{"compound": "low-density a-InGaZnO4 (ρ = 5.53 g/cm³)", "system": "O atom (bonded to 1 In, 1 Ga and 1 Zn; 2.96 Å from the defect) at interstitial H (charge -1; as H on metal; nearest metals Zn at 1.7 Å, In at 1.9 Å, Ga at 3.1 Å, Ga at 3.4 Å and Zn at 3.4 Å)", "method": "r2SCAN meta-GGA", "remark": "such values missed their lab check; a learned potential made the glass; usually not the lowest form at this charge", "¹⁷O quadrupole coupling C_Q (eQV_zz/h) [MHz]": 5.34, "asymmetry parameter of the nuclear quadrupole interaction": 0.56}